Relaxed structures from a DFT study of interstitial Na near the interface of amorphous HfO2 on amorphous InGaZn4O7

They can include metastable forms and reference structures, such as a clean host or a free molecule. Learned potentials proposed many of the starting structures, and made any amorphous part.

A periodic cell (Ga11Hf40In11NaO157Zn44, charge +1), relaxed in HSE06:
264
Lattice="11 0 0 0 11 0 0 0 26.5684" pbc="T T T"
O 4.681 8.543 0.144
O 2.942 6.614 0.548
O 10.704 7.031 0.609
In 1.524 2.74 0.702
Na 6.683 7.173 0.973
Zn 9.091 5.633 1.077
O 9.85 9.586 1.14
O 1.958 10.079 1.119
Zn 0.179 10.942 1.055
Zn 6.143 1.668 1.229
Zn 2.991 8.491 1.309
O 1.384 4.666 1.387
O 5.838 5.113 1.449
In 7.941 10.376 1.54
O 5.444 10.737 1.452
Zn 3.506 0.254 1.56
Zn 4.245 6.038 1.908
O 10.978 1.735 1.96
O 7.96 1.316 2.296
O 2.733 1.95 2.262
Zn 10.171 8.041 2.344
O 8.877 4.144 2.443
O 8.565 6.904 2.479
Ga 9.363 2.364 2.673
Zn 6.792 4.164 2.783
O 4.154 7.833 2.857
O 5.624 2.55 2.965
Zn 5.324 9.35 2.988
Zn 1.447 5.256 3.162
O 7.182 9.616 3.361
Zn 1.088 1.88 3.596
In 3.719 3.282 3.64
O 3.467 5.431 3.63
O 0.16 6.603 3.701
O 4.077 10.71 3.86
O 10.29 9.223 4.058
Zn 5.568 0.944 4.207
In 8.963 5.784 4.157
O 1.674 3.591 4.304
O 9.957 1.961 4.45
O 7.075 4.853 4.6
Ga 3.592 7.092 4.613
Zn 10.172 0.055 4.714
O 2.238 8.484 4.679
Ga 0.472 8.008 4.848
Zn 8.254 8.958 4.771
O 1.365 0.451 5.041
Ga 2.837 10.195 5.083
O 4.634 2.435 5.328
Zn 6.226 3.484 5.635
O 5.062 7.541 5.615
O 8.233 7.243 5.67
Zn 1.036 4.723 5.824
O 10.009 5.029 5.81
O 6.063 0.076 6.076
Zn 9.544 3.131 6.052
Zn 6.476 6.263 6.055
O 8.883 10.459 6.087
O 2.369 6.127 6.237
Ga 1.195 1.461 6.617
O 0.062 7.934 6.622
O 7.755 2.526 6.716
Zn 5.401 9.163 6.663
Zn 4.604 1.24 6.839
O 3.51 9.915 6.801
Ga 7.659 0.623 6.882
O 0.451 3.098 6.875
O 5.429 4.756 6.987
In 9.448 6.609 7.343
Zn 10.233 9.634 7.389
O 2.778 1.3 7.519
Zn 3.682 5.354 7.508
O 0.067 0.41 7.64
Zn 1.818 7.529 7.699
O 7.725 5.555 8.083
O 6.326 8.46 8.269
O 5.259 2.088 8.493
In 6.601 3.725 8.475
Ga 2.671 10.546 8.46
O 7.647 0.32 8.683
Zn 0.658 3.949 8.694
O 10.771 5.68 8.711
O 9.389 8.456 8.727
O 1.429 9.185 8.726
O 3.433 6.95 8.843
O 2.622 4.222 8.912
Zn 3.313 2.419 9.226
Ga 0.242 0.979 9.403
Zn 4.643 8.398 9.386
Zn 5.721 0.613 9.647
In 6.785 6.499 9.645
O 4.182 10.296 9.594
O 10.715 2.654 9.79
In 7.704 9.411 9.751
O 2.012 0.779 9.875
O 5.378 4.954 10.063
In 10.95 9.021 10.295
O 10.08 10.938 10.324
Zn 8.271 1.385 10.413
O 7.383 3.158 10.423
In 3.326 5.555 10.476
Ga 10.319 5.97 10.457
O 6.087 8.057 10.791
O 8.479 6.157 10.894
O 4.087 2.113 11.028
O 0.556 7.197 11.007
O 6.922 0.023 11.069
Zn 5.577 3.377 11.382
O 8.943 8.916 11.455
In 3.314 10.99 11.533
Zn 8.469 4.304 11.639
O 10.472 4.594 11.695
Zn 10.791 2.652 11.757
O 1.56 9.829 11.912
O 3.717 7.021 11.964
O 2.352 4.626 12.113
Zn 2.046 7.984 12.16
Zn 9.427 10.655 12.23
O 9.1 1.629 12.281
Zn 2.759 2.671 12.413
Zn 8.336 7.442 12.547
Ga 5.187 7.981 12.524
O 4.729 9.763 12.572
Zn 6.387 10.802 12.93
O 1.022 1.849 12.976
Zn 0.581 5.438 13.101
O 5.152 4.016 13.189
O 3.729 0.948 13.439
O 6.553 7.052 13.371
O 8.197 4.112 13.553
Zn 3.483 5.039 13.707
Zn 1.032 10.873 13.706
O 6.553 1.623 13.784
O 1.397 7.122 13.757
Ga 8.28 2.283 13.855
Zn 6.506 5.114 13.939
O 9.552 6.674 13.886
O 10.193 9.979 13.869
Zn 10.752 8.129 14.34
O 7.169 9.598 14.281
O 2.95 3.171 14.428
O 10.927 4.268 14.645
Zn 4.075 10.256 14.596
Hf 4.815 2.217 14.695
O 4.518 8.194 14.71
O 2.183 9.718 14.879
Hf 1.12 2.678 15.007
O 9.301 1.529 15.183
Hf 9.27 5.265 15.346
Hf 2.578 7.706 15.405
Hf 8.741 10.322 15.386
O 3.076 5.743 15.475
Hf 6.498 7.848 15.518
O 0.976 0.839 15.608
O 7.251 5.898 15.592
O 4.779 0.661 16.011
O 5.085 3.75 16.051
O 8.466 8.343 16.111
O 8.183 3.769 16.237
O 0.643 7.926 16.153
O 7.545 0.443 16.577
O 10.261 9.976 16.619
O 1.811 3.274 16.826
Hf 1.31 10.242 16.869
O 5.377 6.541 17.013
O 5.875 9.071 17.026
O 9.803 6.016 17.137
Hf 8.733 2.067 17.219
Hf 3.355 4.6 17.155
O 2.894 8.728 17.177
Hf 6.569 4.691 17.362
Hf 10.085 8.024 17.461
Hf 5.84 0.034 17.683
O 1.923 0.647 18.11
O 10.245 3.476 18.054
Hf 4.461 7.887 18.189
O 10.111 0.992 18.315
O 7.226 2.814 18.317
O 2.976 6.188 18.363
Hf 0.877 2.245 18.544
O 4.865 4.223 18.503
O 0.336 9.346 18.662
O 7.665 5.786 18.753
O 8.751 8.629 18.928
O 7.456 0.209 19.049
O 4.669 9.852 18.958
O 5.076 1.436 19.222
O 2.295 3.755 19.212
Hf 9.551 5.065 19.189
O 0.293 6.786 19.363
Hf 9.338 10.566 19.614
O 5.583 7.35 19.837
Hf 4.148 3.165 20.082
Hf 1.834 5.623 20.115
Hf 7.635 7.585 20.242
Hf 7.183 1.928 20.299
O 8.645 3.578 20.366
Hf 1.026 8.719 20.404
O 0.567 1.911 20.533
Hf 4.329 10.922 20.575
O 2.706 7.495 20.677
O 10.917 4.607 20.762
O 2.373 10.226 20.757
O 8.955 1.087 20.865
O 9.005 6.357 20.884
O 5.886 3.385 21.058
O 10.825 10.266 21.108
O 3.29 1.619 21.162
O 3.496 4.839 21.274
O 8.318 9.438 21.319
O 6.142 0.472 21.451
Hf 9.981 2.704 21.588
Hf 4.655 7.322 21.697
O 4.804 9.357 21.798
Hf 1.544 0.706 21.937
O 6.736 7.789 22.123
O 10.915 7.894 22.096
O 1.386 5.836 22.351
Hf 10.207 5.845 22.444
Hf 6.673 9.906 22.61
O 7.832 2.49 22.654
O 1.557 2.99 22.847
O 5.556 5.835 22.842
Hf 6.466 4.005 22.913
Hf 9.963 9.785 22.988
O 10.763 1.077 23.05
Hf 2.808 4.419 23.179
O 8.141 5.412 23.234
O 1.265 9.702 23.191
O 10.225 3.938 23.264
O 3.529 7.544 23.356
O 4.548 3.335 23.548
Hf 1.493 7.632 23.506
O 8.284 10.8 23.61
O 2.54 0.736 23.79
O 8.731 8.181 23.938
Hf 7.072 6.931 24.077
O 5.746 0.527 24.252
O 5.917 8.758 24.342
Hf 0.375 2.508 24.521
O 10.978 6.669 24.506
Hf 7.765 1.517 24.568
Hf 4.076 1.764 24.83
O 2.537 5.716 24.757
O 6.987 3.505 24.89
Zn 8.992 4.357 24.948
O 10.623 9.633 25.014
O 9.428 2.291 25.214
Hf 1.792 10.386 25.156
O 2.395 2.954 25.336
O 2.127 8.371 25.347
O 5.66 6.145 25.427
Hf 3.995 7.242 25.356
O 0.084 4.151 25.819
O 8.447 6.196 25.865
Hf 9.476 8.22 25.877
Hf 5.754 10.119 25.905
O 3.731 10.979 25.894
O 0.808 0.998 26.014
Zn 5.767 4.296 26.244
O 7.253 0.566 26.348
Hf 1.095 5.844 26.269
O 4.943 2.516 26.485
O 7.598 8.931 26.512

A periodic cell (Ga11Hf40In11NaO157Zn44, net moment 1 μB), relaxed in HSE06:
264
Lattice="11 0 0 0 11 0 0 0 26.5684" pbc="T T T"
O 4.694 8.518 0.141
O 2.939 6.603 0.546
O 10.698 7.017 0.591
In 1.541 2.721 0.71
Na 6.68 7.175 0.979
Zn 9.076 5.625 1.066
O 9.871 9.576 1.118
O 1.992 10.091 1.146
Zn 0.204 10.932 1.068
Zn 6.125 1.648 1.231
Zn 3.006 8.486 1.305
O 1.37 4.655 1.378
O 5.837 5.106 1.435
O 5.413 10.728 1.439
In 7.962 10.368 1.522
Zn 3.497 0.222 1.77
O 10.98 1.731 1.948
Zn 4.249 6.034 1.912
O 7.96 1.309 2.27
O 2.723 1.961 2.294
Zn 10.173 8.032 2.336
O 8.867 4.138 2.417
O 8.559 6.903 2.461
Ga 9.358 2.362 2.654
Zn 6.785 4.149 2.775
O 4.161 7.835 2.85
O 5.617 2.538 2.96
Zn 5.347 9.331 2.997
Zn 1.44 5.262 3.154
O 7.197 9.615 3.341
Zn 1.056 1.91 3.615
O 3.461 5.438 3.624
In 3.716 3.293 3.666
O 0.157 6.62 3.678
O 4.071 10.719 3.843
O 10.288 9.23 4.04
In 8.955 5.789 4.149
Zn 5.589 0.953 4.223
O 1.664 3.614 4.308
O 9.959 1.97 4.431
O 7.065 4.859 4.582
Ga 3.583 7.093 4.621
Zn 10.181 0.061 4.712
O 2.237 8.496 4.663
Ga 0.47 8.018 4.836
Zn 8.262 8.966 4.769
O 1.361 0.458 5.043
Ga 2.831 10.203 5.086
O 4.642 2.439 5.338
Zn 6.238 3.492 5.645
O 5.068 7.561 5.59
O 8.23 7.246 5.661
Zn 1.038 4.739 5.829
O 10.014 5.039 5.799
Zn 9.55 3.139 6.047
Zn 6.47 6.274 6.038
O 6.073 0.077 6.065
O 8.892 10.458 6.082
O 2.385 6.141 6.231
Ga 1.194 1.466 6.625
O 0.066 7.936 6.612
O 7.765 2.528 6.713
Zn 5.417 9.171 6.652
Zn 4.607 1.24 6.847
O 3.521 9.927 6.796
Ga 7.671 0.625 6.877
O 0.451 3.106 6.876
O 5.442 4.774 6.991
In 9.452 6.608 7.338
Zn 10.242 9.636 7.385
O 2.777 1.302 7.527
Zn 3.686 5.349 7.513
O 0.067 0.415 7.648
Zn 1.81 7.521 7.705
O 7.756 5.538 8.094
O 6.337 8.455 8.261
O 5.26 2.087 8.503
In 6.624 3.712 8.471
Ga 2.674 10.547 8.46
O 7.651 0.318 8.68
Zn 0.661 3.954 8.694
O 10.795 5.697 8.716
O 9.405 8.461 8.731
O 1.435 9.184 8.728
O 2.627 4.22 8.911
O 3.426 6.95 8.859
Zn 3.32 2.42 9.232
Ga 0.245 0.983 9.409
Zn 4.648 8.399 9.354
Zn 5.734 0.596 9.631
In 6.783 6.488 9.633
O 4.186 10.293 9.596
In 7.713 9.403 9.744
O 10.721 2.659 9.797
O 2.014 0.774 9.885
O 5.375 4.949 10.076
In 10.957 9.02 10.293
O 10.087 10.941 10.337
Zn 8.273 1.384 10.413
O 7.386 3.155 10.441
In 3.326 5.549 10.479
Ga 10.32 5.973 10.459
O 6.068 8.047 10.782
O 8.479 6.163 10.901
O 4.077 2.115 11.045
O 0.554 7.199 11.03
O 6.926 0.017 11.072
Zn 5.576 3.374 11.381
O 8.939 8.916 11.462
In 3.321 10.992 11.534
Zn 8.465 4.308 11.641
O 10.464 4.598 11.704
Zn 10.787 2.655 11.759
O 1.575 9.823 11.929
O 3.719 6.961 12.05
O 2.327 4.624 12.112
Zn 2.055 7.976 12.17
Zn 9.421 10.654 12.23
O 9.101 1.629 12.291
Zn 2.749 2.679 12.413
Zn 8.335 7.438 12.545
Ga 5.195 7.974 12.494
O 4.723 9.749 12.582
Zn 6.382 10.799 12.926
O 1.018 1.851 12.986
Zn 0.587 5.439 13.098
O 5.153 4.017 13.196
O 6.546 7.063 13.383
O 3.728 0.939 13.456
O 8.198 4.119 13.566
Zn 3.492 5.08 13.673
Zn 1.035 10.875 13.704
O 6.55 1.622 13.788
O 1.388 7.129 13.772
Ga 8.275 2.286 13.853
Zn 6.505 5.12 13.94
O 9.542 6.682 13.899
O 10.191 9.987 13.875
Zn 10.748 8.136 14.338
O 7.157 9.605 14.293
O 2.952 3.184 14.425
Zn 4.074 10.256 14.607
Hf 4.812 2.223 14.692
O 10.928 4.275 14.655
O 4.508 8.215 14.762
O 2.175 9.728 14.897
Hf 1.126 2.686 15.004
O 9.291 1.535 15.188
Hf 9.267 5.267 15.346
Hf 2.573 7.713 15.416
Hf 8.735 10.331 15.384
O 3.08 5.751 15.467
Hf 6.49 7.855 15.52
O 0.968 0.853 15.621
O 7.247 5.904 15.597
O 4.779 0.673 16.023
O 5.088 3.754 16.055
O 8.46 8.351 16.113
O 8.181 3.777 16.248
O 0.635 7.939 16.162
O 7.541 0.448 16.581
O 10.249 9.988 16.623
O 1.819 3.282 16.827
Hf 1.298 10.249 16.872
O 5.371 6.538 17.022
O 5.88 9.071 17.041
Hf 3.362 4.608 17.141
O 9.797 6.022 17.142
Hf 8.73 2.07 17.22
O 2.879 8.732 17.197
Hf 6.567 4.696 17.364
Hf 10.072 8.032 17.458
Hf 5.838 0.037 17.685
O 1.922 0.649 18.116
O 10.246 3.482 18.053
Hf 4.456 7.891 18.192
O 10.11 0.999 18.316
O 7.223 2.816 18.321
O 2.971 6.186 18.358
Hf 0.878 2.251 18.538
O 4.862 4.225 18.505
O 0.315 9.355 18.668
O 7.662 5.79 18.76
O 8.74 8.631 18.926
O 7.457 0.211 19.049
O 4.666 9.855 18.961
O 5.074 1.437 19.222
O 2.291 3.752 19.22
Hf 9.548 5.067 19.19
O 0.3 6.795 19.37
Hf 9.34 10.566 19.611
O 5.579 7.352 19.837
Hf 4.147 3.166 20.078
Hf 1.835 5.622 20.113
Hf 7.632 7.585 20.242
Hf 7.184 1.928 20.301
O 8.644 3.58 20.365
Hf 1.024 8.714 20.4
O 0.567 1.914 20.527
Hf 4.327 10.923 20.576
O 2.712 7.497 20.668
O 2.371 10.224 20.745
O 10.917 4.609 20.758
O 8.957 1.087 20.861
O 9.007 6.363 20.883
O 5.885 3.384 21.057
O 10.828 10.267 21.106
O 3.287 1.618 21.162
O 3.5 4.844 21.268
O 8.319 9.437 21.317
O 6.143 0.469 21.445
Hf 9.982 2.705 21.588
Hf 4.653 7.324 21.697
O 4.798 9.36 21.803
Hf 1.536 0.702 21.922
O 6.732 7.79 22.119
O 10.915 7.897 22.093
O 1.388 5.841 22.342
Hf 10.206 5.845 22.447
O 7.828 2.485 22.648
Hf 6.671 9.906 22.613
O 1.551 3.01 22.843
O 5.553 5.831 22.831
Hf 6.467 4.002 22.913
O 10.759 1.08 23.036
Hf 9.961 9.779 22.982
Hf 2.812 4.424 23.172
O 8.135 5.409 23.223
O 1.285 9.698 23.179
O 10.218 3.936 23.259
O 3.526 7.535 23.357
O 4.546 3.329 23.544
Hf 1.489 7.63 23.507
O 8.288 10.797 23.604
O 2.5 0.771 23.779
O 8.729 8.173 23.924
Hf 7.071 6.926 24.076
O 5.758 0.529 24.23
O 5.922 8.756 24.336
Hf 0.388 2.493 24.519
O 10.971 6.655 24.489
Hf 7.765 1.509 24.567
Hf 4.074 1.749 24.818
O 2.531 5.707 24.754
O 6.996 3.501 24.888
Zn 9.002 4.346 24.943
O 10.625 9.616 24.99
Hf 1.806 10.383 25.142
O 9.436 2.271 25.205
O 2.399 2.945 25.346
O 5.652 6.129 25.411
Hf 3.989 7.228 25.359
O 2.117 8.36 25.351
O 0.079 4.142 25.799
O 8.44 6.192 25.847
O 3.742 10.92 25.8
Hf 9.476 8.211 25.867
Hf 5.733 10.116 25.901
O 0.816 0.979 26.009
Zn 5.768 4.281 26.241
O 7.244 0.549 26.337
Hf 1.09 5.828 26.267
O 4.944 2.495 26.466
O 7.609 8.917 26.506
